Simulation summary

Compound; Symmetry; Case; Method; Remark; Result; experiment
Hf4Sr4O11; Amm2; lattice fixed to that of Sr4Ti4O11; DFT-PBEsol; -; "reflectivity R(λ = 589 nm) 14.87 %; refractive index n (λ = 589 nm) 2.243; Im(ñ) at 589 nm 0.149; refractive index n (λ = 193 nm) 2.637; Im(ñ) at 193 nm 0.916"; -
TaFeGa5; P4/mmm; -2.25% biaxial strain in the (001) plane; DFT-r2SCAN; -; "reflectivity R(λ = 589 nm) 49.06 %; refractive index n (λ = 589 nm) 3.291; Im(ñ) at 589 nm 2.726; refractive index n (λ = 193 nm) 1.659; Im(ñ) at 193 nm 3.172"; -
Se; R-3m; under 1.5 GPa; revTPSS; doubtful: the result may have an error that comes from the set-up or the analysis; "reflectivity R(λ = 589 nm) 43.70 %; refractive index n (λ = 589 nm) 3.006; Im(ñ) at 589 nm 2.304"; Se (red amorphous) at ambient pressure: refractive index 2.92
rock-salt SnTe; -; uniaxial strain ε = +0.5% along [111]; DFT-PBEsol; -; "reflectivity R(λ = 589 nm) 72.75 %; refractive index n (λ = 589 nm) 3.189; Im(ñ) at 589 nm 5.409; refractive index n (λ = 193 nm) 1.478; Im(ñ) at 193 nm 2.106"; unstrained SnTe (rock salt, Fm-3m): refractive index 6.5 (300 K)
Mo2TaO8; P-3m1; -; r2SCAN+rVV10; -; "reflectivity R(λ = 589 nm) 5.259 %; refractive index n (λ = 589 nm) 1.544; refractive index n (λ = 193 nm) 1.954; Im(ñ) at 193 nm 1.153"; -
SrSnZnSb2; Cmc21; -; DFT-r2SCAN; -; "reflectivity R(λ = 589 nm) 48.72 %; refractive index n (λ = 589 nm) 3.795; Im(ñ) at 589 nm 2.571; refractive index n (λ = 193 nm) 0.621; Im(ñ) at 193 nm 2.082"; -
MgSiO3 post-perovskite; Cmcm; -1% biaxial strain in the (001) plane; DFT-PBEsol; -; "reflectivity R(λ = 589 nm) 9.062 %; refractive index n (λ = 589 nm) 1.861; Im(ñ) at 589 nm 0.000; refractive index n (λ = 193 nm) 2.104; Im(ñ) at 193 nm 0.135"; unstrained MgSiO3 (enstatite): refractive index 1.66 (at 589 nm, single listed value)
HgGeSe; P3m1; -; DFT (LDA); -; "reflectivity R(λ = 589 nm) 67.05 %; refractive index n (λ = 589 nm) 4.795; Im(ñ) at 589 nm 4.962; refractive index n (λ = 193 nm) 0.870; Im(ñ) at 193 nm 1.859; lowest q = 0 optical phonon frequency ν_opt (minus sign if imaginary) 95.68 cm-1"; -
Sn2Cd2STe3; P4mm; -; DFT (LDA); -; "reflectivity R(λ = 589 nm) 50.68 %; refractive index n (λ = 193 nm) 1.081; Im(ñ) at 193 nm 1.793"; -
Mg2AsN3; Cmc21; +1.12% shear, axes [100] and [001]; HSE06+BSE; -; "reflectivity R(λ = 589 nm) 15.08 %; refractive index n (λ = 589 nm) 2.270"; -
ZrIrCuAl; P-43m; -; HLE17; -; "reflectivity R(λ = 589 nm) 46.85 %; refractive index n (λ = 589 nm) 3.915; Im(ñ) at 589 nm 2.303; refractive index n (λ = 193 nm) 1.408; Im(ñ) at 193 nm 2.588"; -
PdTe5; C2/m; biaxially strained by +2% in the (001) plane; DFT-r2SCAN; -; "reflectivity R(λ = 589 nm) 61.45 %; refractive index n (λ = 589 nm) 3.383; Im(ñ) at 589 nm 3.986; refractive index n (λ = 193 nm) 1.447; Im(ñ) at 193 nm 1.499"; -
MnP-type MoAs; Pnma; -; r2SCAN+rVV10; -; "reflectivity R(λ = 589 nm) 46.45 %; refractive index n (λ = 589 nm) 3.261; Im(ñ) at 589 nm 2.490; refractive index n (λ = 193 nm) 2.105; Im(ñ) at 193 nm 2.717"; -
SrO4; C2/c; +3.6% shear, axes [100] and [010]; DFT-r2SCAN; -; "reflectivity R(λ = 589 nm) 88.05 %; refractive index n (λ = 589 nm) 0.040; Im(ñ) at 589 nm 0.506; refractive index n (λ = 193 nm) 1.583; Im(ñ) at 193 nm 0.279"; -
PbRh2Cr; I4/mmm; -; DFT (LDA); -; "reflectivity R(λ = 589 nm) 61.31 %; refractive index n (λ = 589 nm) 3.261; Im(ñ) at 589 nm 3.944; refractive index n (λ = 193 nm) 1.620; Im(ñ) at 193 nm 2.055"; -
Ir2NiCuAl6; Amm2; at 10 GPa; DFT-r2SCAN; -; "reflectivity R(λ = 589 nm) 41.53 %; refractive index n (λ = 589 nm) 2.864; Im(ñ) at 589 nm 2.159; refractive index n (λ = 193 nm) 2.022; Im(ñ) at 193 nm 2.333"; -